Calculated properties

## Ni3IrGeSi3 in Pm
SevenNet-0 (machine-learned potential) results
volume: 13 Å³ per atom

## 1T-hafnium diselenide in P-3m1
PBE+rVV10L results
volume: 25 Å³ per atom

## Sn2ScKO6 in Amm2
SevenNet-l3i5 (machine-learned potential) results
volume: 14 Å³ per atom

## Ba3SrTe4 in Pm-3m
LDA results
volume: 39 Å³ per atom

## Nb2AsP in Imm2
PET-OMAD-S (machine-learned potential) results
volume: 16 Å³ per atom

## MgPt in P213
GGA-PBEsol results
volume: 16 Å³ per atom

## WNbAl6 in C2/m, at 8 GPa
GGA-PBEsol results
volume: 15 Å³ per atom

## CrWSb2 in P-6m2
rSCAN results
remark: not the ground state; doubtful: it relaxed to a cell whose proportions differ from the given one's by over 8%
volume: 21 Å³ per atom

## GaIn3Ag3Au in Amm2, -1% biaxial strain in the (010) plane
PET-OMat-S (machine-learned potential) results
volume: 20 Å³ per atom

## GaInAs2 in P4/mmm
GGA-PBEsol results
volume: 21 Å³ per atom

## Mo5ZrN6 in C2/m
PET-OMAD-S (machine-learned potential) results
volume: 10 Å³ per atom

## In4NPAs2 in P-42m, at 1 GPa
GFN1-xTB (tight binding) results
volume: 24 Å³ per atom

## Co2LiS2O2 in Cm
GGA-PBEsol results
volume: 12 Å³ per atom

## ZnMgTe2 in R-3m
CHGNet 0.3.0 (machine-learned potential) results
volume: 26 Å³ per atom

## NiCoGeSi in Pm
LDA results
volume: 12 Å³ per atom

## GeMoCSn in Pmm2
GGA-PBE results
volume: 20 Å³ per atom

## Ni2Pt4Ge2Si in Amm2, -3% biaxial strain in the (001) plane
GGA-PBEsol results
volume: 14 Å³ per atom

## VWS2Se2 in P3m1, +1.2% biaxial strain in the (0001) plane
rev-vdW-DF2 results
volume: 19 Å³ per atom

## Mn9Sr4O17 in C2
PBE+U results
volume: 13 Å³ per atom

## Ga2Al3P5 in I-4m2
PBE+D4 results
volume: 20 Å³ per atom

## Ni5MnPtFe7 in P4mm
MACE-MPA-0 (machine-learned potential) results
volume: 12 Å³ per atom

## MoCrO4 in Cmm2
MACE-MPA-0 (machine-learned potential) results
remark: doubtful: it relaxed to a cell whose proportions differ from the given one's by over 8%
volume: 11 Å³ per atom

## CdPb2S3 in P-3m1
LDA results
volume: 23 Å³ per atom

## Zn4HgSe4Te in Imm2
PET-OMAD-S (machine-learned potential) results
volume: 25 Å³ per atom